First-principles data

HSE06 predicts that Au2Pd3Sn2 in C2/m has a DOS near EF (about ±0.2 eV) of 0.251 states/eV per atom.

PBEsol gives the (11-20) surface plane of BaCaCu2Si2 in P-3m1 (8.2 Å thin film) a DOS near EF (about ±0.2 eV) of 0.932 states/eV per atom.

PBEsol gives the (001) surface plane of ScTi3 in Cmcm (7.0 Å thin film) a DOS near EF (about ±0.2 eV) of 1.886 states/eV per atom.

BEEF-vdW predicts that the (100) surface plane of CaNiSi3 in I4mm (6.1 Å thin film) has a DOS near EF (about ±0.2 eV) of 0.512 states/eV per atom.

r2SCAN gives the (110) surface plane of HfPdCu in I4mm (9.5 Å thin film) a DOS near EF (about ±0.2 eV) of 0.454 states/eV per atom.

optB86b-vdW gives Au2SnBi2 in P21/m a DOS near EF (about ±0.2 eV) of 0.391 states/eV per atom.

r2SCAN+rVV10 gives the (10-10) surface plane of IrNi in R-3m (3.8 Å thin film) a DOS near EF (about ±0.2 eV) of 1.065 states/eV per atom, a spin polarization ratio near the Fermi energy of -34.59 % and a maximum local spin moment of 1.103 μB.

HISS predicts that the (110) surface of Au5Zn4Ge in P4/mmm (9.1 Å film) (remark: doubtful) has a DOS near EF (about ±0.2 eV) of 0.244 states/eV per atom.

HSEsol predicts that the (0001) surface plane of Co3PtNi3 in P63/m (6.1 Å thin film) has a DOS near EF (about ±0.2 eV) of 0.192 states/eV per atom, a spin polarization ratio near the Fermi energy of 13.94 % and a maximum local spin moment of 2.327 μB.

HSE06 predicts that the (11-20) surface plane of VB3 in R-3m (7.3 Å thin film) has a DOS near EF (about ±0.2 eV) of 0.201 states/eV per atom.

optB88-vdW gives the (10-11) surface plane of Ti2Pt3Zn2 in R-3m (11.2 Å thin film) a DOS near EF (about ±0.2 eV) of 0.585 states/eV per atom.

AM05 gives LaPd5Ag2 in I4/mmm a DOS near EF (about ±0.2 eV) of 0.268 states/eV per atom.

rev-vdW-DF2 predicts that a (110) film of PdSn (slab thickness of about 10 Å) (remark: doubtful) has a DOS near EF (about ±0.2 eV) of 0.359 states/eV per atom.

PBEsol gives the (100) surface plane of HfPdCuSi2 in I-4m2 (5.6 Å thin film) a DOS near EF (about ±0.2 eV) of 0.786 states/eV per atom.

r2SCAN predicts that the (100) surface plane of Ba2Au in I4/mcm (15.7 Å thin film) has a DOS near EF (about ±0.2 eV) of 0.947 states/eV per atom.

HSE06 gives the (11-20) surface plane of MgSc2O in R3m (4.8 Å thin film) a DOS near EF (about ±0.2 eV) of 0.811 states/eV per atom.

HSE12s gives the (001) surface plane of In4Bi in C2/m (11.0 Å thin film) a DOS near EF (about ±0.2 eV) of 0.520 states/eV per atom.

LDA predicts that the (001) surface plane of NiAl12 in Im-3 (7.5 Å thin film) (remark: doubtful) has a DOS near EF (about ±0.2 eV) of 0.395 states/eV per atom.

r2SCAN predicts that the (110) surface plane of L21 MgNi2Sb (4.3 Å thin film) (remark: doubtful) has a DOS near EF (about ±0.2 eV) of 0.630 states/eV per atom.

HSE06 predicts that the (0001) surface plane of Ta5Mo2 in R-3m (19.5 Å thin film) has a DOS near EF (about ±0.2 eV) of 0.870 states/eV per atom.

PBEsol predicts that the (100) surface plane of GdCo2B2C in I4/mmm (3.5 Å thin film) has a DOS near EF (about ±0.2 eV) of 0.689 states/eV per atom, a spin polarization ratio near the Fermi energy of 13.03 % and a maximum local spin moment of 6.770 μB.

vdW-DF-cx gives the (110) surface plane of Mg3La4Y in P4/mmm (10.9 Å thin film) a DOS near EF (about ±0.2 eV) of 1.290 states/eV per atom.

HSE06 predicts that the (11-20) surface plane of Ti3CrN4 in R-3m (5.9 Å thin film) has a DOS near EF (about ±0.2 eV) of 0.191 states/eV per atom and a spin polarization ratio near the Fermi energy of -24.99 %.

HSE06 predicts that the (100) surface plane of YTe2 in P4/nmm (11.0 Å thin film) (remark: doubtful) has a DOS near EF (about ±0.2 eV) of 0.352 states/eV per atom.